Calculated properties

Rb2AuH5 (space group I4mm), +3.6% biaxial strain in the (001) plane; r²SCAN; strain-induced change in total energy 3.348 meV/atom; average of the two in-plane principal stresses (tension taken as positive) 0.733 GPa
KTaO3 (space group Cmmm); HSE06+BSE; refractive index n at 589 nm with electron-hole interaction 2.233; vs expt.: KTaO3 (phase not stated): refractive index 2.24 (2 to 77 K)
Zn3Sc2Os (space group P4/mmm); r²SCAN; frequency of the lowest Γ-point optical mode (negative values denote imaginary frequencies) 79.23 1/cm
KAg2SbSe4 (space group I-42m), -1% biaxial strain in the (100) plane; GGA-PBEsol; DOS within ~0.2 eV of EF 0.032 states/eV per atom; strain-induced change in total energy 0.349 meV/atom; average of the two in-plane principal stresses (tension taken as positive) -0.186 GPa
BaB2HfO6 (space group R-3); r²SCAN; lattice parameter a 5.163 Å; c-axis length 16.91 Å; crystallographic density Dx 5.529 g cm⁻³; mean distance to the closest neighbouring atom 1.584 Å
Ga3AlAs4 (space group Pmm2); r²SCAN; average volume per atom 22.8 A^3/atom
Ag2SnGeBr6 (space group R3), -3% uniaxial strain along [0001]; HSE (remark: without LO-TO splitting); highest Γ-point phonon frequency 208 1/cm
polar orthorhombic HfO2 (space group Pca2_1), -0.5% uniaxial strain along [100]; PET-OMAD-S (machine-learned potential); average κL at 300 K 11.25 W m⁻¹ K⁻¹; isotropic average of the lattice thermal conductivity tensor at 300 K in the absence of isotopic disorder 11.29 W m⁻¹ K⁻¹; vs expt.: unstrained HfO2 (phase not stated): thermal conductivity 1.67 W/(m K) (311 K)
TiCu3 (space group P4/mmm); PET-OMAD-S (machine-learned potential) (remark: without LO-TO splitting); highest Γ-point phonon frequency 251 1/cm
RbCo2P2 (space group I4/mmm); SevenNet-0 (machine-learned potential) (remark: without LO-TO splitting); highest Γ-point phonon frequency 352 1/cm
W2RhC (space group P63/mmc); r²SCAN; ΔEf 0.02 eV/atom
Ca2Cu2PAs (space group P-6m2); HSE; theoretical minimum direct band gap 1.406 eV; shear modulus (VRH average) 50.56 GPa; VRH Young's modulus 122.5 GPa; elastic constant C11 178.0 GPa; elastic constant C12 47.33 GPa; elastic constant C13 30.52 GPa
Ag2CdSiS4 (space group Pmn21), +0.8% biaxial strain in the (010) plane; PET-OMAD-S+D3(BJ) (machine-learned potential); average volume per atom 20.9 A^3/atom
InAl3Sb3As (space group R3m); SCAN0; theoretical band-gap energy 1.20 eV
Cs2TiSe3 (space group Cmcm), -1% biaxial strain in the (010) plane; RS-DDH; theoretical minimum direct band gap 2.170 eV
Sc3C2 (space group R-3m), on the lattice of Sc3N2; GGA-PBEsol; DOS within ~0.2 eV of EF 0.555 states/eV per atom
LiAlSnPbO6 (space group R3); GGA-PBEsol (remark: doubtful); harmonic mean of the directional hole effective masses 2.061 m0
Zn3S2Se (space group Imm2); r²SCAN; crystallographic density Dx 4.564 g cm⁻³; mean distance to the closest neighbouring atom 2.351 Å; lattice parameter a 3.875 Å; lattice parameter b 11.63 Å; c-axis length 5.478 Å; ⟨d⟩ from the Zn site to its 4 NNs 2.374 Å
MgBiAsO4 (space group Cm); r2SCAN+D3(BJ)-ATM; me* 0.51 m0
NbNi2 (space group P6/mmm); RPA@r2SCAN; ΔEf -0.09 eV/atom
Cs2CdCl2Br2 (space group I4/mmm); r²SCAN; average volume per atom 36.0 A^3/atom
CsRbH2S2 (space group Pm); HSE; average volume per atom 29.7 A^3/atom
Ag3Ga (space group Pm-3m), -0.8% biaxial strain in the (111) plane; DFT-LDA; DOS within ~0.2 eV of EF 0.298 states/eV per atom; average Fermi velocity 11.66 10⁵ m/s; strain-induced change in total energy 1.327 meV/atom; average of the two in-plane principal stresses (tension taken as positive) -1.586 GPa
LuH2Br (space group R-3m); optB88-vdW; ΔEf -1.24 eV/atom